Computed values

GGA-PBEsol predicts that ZrIrPtZn (I-4m2) has an elastic constant C13 of 182.0 GPa, an elastic constant C33 of 305.2 GPa, an elastic constant C44 of 94.39 GPa, a Drude plasma energy (mean over directions) of 5.459 eV, a Drude plasma energy (in the basal plane) of 3.570 eV and a Drude plasma energy (along c) of 7.994 eV.
GGA-PBEsol predicts that Sc2IrAg (P4/mmm) has an elastic constant C13 of 103.7 GPa, an elastic constant C33 of 192.1 GPa, an elastic constant C44 of 62.72 GPa, a Poisson's ratio (Hill average) of 0.334, a longitudinal speed of sound in a polycrystal of 4.668 km/s and a transverse speed of sound in a polycrystal of 2.328 km/s.
GGA-PBEsol gives Ru2Ni (I4/mmm) an elastic constant C13 of 217.9 GPa, an elastic constant C33 of 390.8 GPa, an elastic constant C44 of 188.6 GPa, a Drude plasma energy (mean over directions) of 6.711 eV, a Drude plasma energy (in the basal plane) of 7.294 eV and a Drude plasma energy (along c) of 5.357 eV.
GGA-PBEsol predicts that La2PtAu (R3m) has an elastic constant C13 of 59.60 GPa, an elastic constant C33 of 102.4 GPa, an elastic constant C44 of 29.84 GPa, a Drude plasma energy (mean over directions) of 3.123 eV, a Drude plasma energy (in the basal plane) of 3.230 eV and a Drude plasma energy (along c) of 2.897 eV.
GGA-PBEsol gives MoIr (P4/mmm) an elastic constant C13 of 239.8 GPa, an elastic constant C33 of 565.1 GPa, an elastic constant C44 of 243.5 GPa, a Poisson's ratio (Hill average) of 0.261, a longitudinal speed of sound in a polycrystal of 6.055 km/s and a transverse speed of sound in a polycrystal of 3.443 km/s.
GGA-PBEsol predicts that SrCaPBr (R3m) has an elastic constant C13 of 20.54 GPa, an elastic constant C33 of 51.87 GPa, an elastic constant C44 of 19.51 GPa, a Poisson's ratio (Hill average) of 0.248, a longitudinal speed of sound in a polycrystal of 4.277 km/s and a transverse speed of sound in a polycrystal of 2.475 km/s.
GGA-PBEsol predicts that TaPd2In (P4/mmm) has an elastic constant C13 of 149.2 GPa, an elastic constant C33 of 220.2 GPa, an elastic constant C44 of 83.86 GPa, a Drude plasma energy (mean over directions) of 6.029 eV, a Drude plasma energy (in the basal plane) of 6.167 eV and a Drude plasma energy (along c) of 5.745 eV.
HISS gives NaRhTe2 (R-3m) an elastic constant C13 of 25.18 GPa, an elastic constant C33 of 55.20 GPa, an elastic constant C44 of 15.97 GPa, a Poisson's ratio (Hill average) of 0.278, a longitudinal speed of sound in a polycrystal of 3.598 km/s and a transverse speed of sound in a polycrystal of 1.995 km/s.